MgPbGe$_2$O$_6$ (R-3, No. 148) by r2SCAN+rVV10 => rigidity modulus 45 GPa, modulus of elasticity in tension 110 GPa
Co$_2$Pr$_2$SiC (Immm, No. 71) by GGA-PBE => rigidity modulus 35.8 GPa, modulus of elasticity in tension 97 GPa
Hf$_3$LaN$_5$ (Cmcm, No. 63) by GGA-PBE => rigidity modulus 114.1 GPa, modulus of elasticity in tension 287 GPa
VTiPb$_2$O$_6$ (Pmm2, No. 25) by r2SCAN+U => rigidity modulus 46 GPa, modulus of elasticity in tension 114 GPa
PbCa$_2$SrO (Pmma, No. 51) by r²SCAN => rigidity modulus 45 GPa, modulus of elasticity in tension 105 GPa
Ho2ThAsSe2 (Immm) by r²SCAN => rigidity modulus 42 GPa, modulus of elasticity in tension 108 GPa
BeRuSi (Fdd2, No. 43) by GGA-PBE => rigidity modulus 144.8 GPa, modulus of elasticity in tension 355 GPa
AgCeSi (P6$_3$mc, No. 186) by r²SCAN => rigidity modulus 45 GPa, modulus of elasticity in tension 114 GPa
BeP$_2$N$_4$ (Fd-3m, No. 227) by GGA-PBE => rigidity modulus 249 GPa, modulus of elasticity in tension 569 GPa
Li2MnO3 (Immm) by r²SCAN => rigidity modulus 101 GPa, modulus of elasticity in tension 243 GPa
Fe$_4$YSi$_4$ (P4/nmm, No. 129), nonmagnetic calculation by r²SCAN => rigidity modulus 118 GPa, modulus of elasticity in tension 292 GPa
AlEu$_2$Ge$_2$ (P4/mbm, No. 127) by r²SCAN => rigidity modulus 44.8 GPa, modulus of elasticity in tension 107 GPa
VClF$_2$ (Cc, No. 9) by r2SCAN+U => rigidity modulus 19.3 GPa, modulus of elasticity in tension 51.5 GPa
ThPO$_4$Cl (P2$_1$/c, No. 14) by r2SCAN+rVV10 => rigidity modulus 37.4 GPa, modulus of elasticity in tension 97.2 GPa
ZnNa$_2$S$_2$ (Ibam, No. 72) by r2SCAN+rVV10 => rigidity modulus 16 GPa, modulus of elasticity in tension 43 GPa
Ca$_3$BN$_3$ (P4/mmm, No. 123) by r²SCAN => rigidity modulus 31 GPa, modulus of elasticity in tension 82 GPa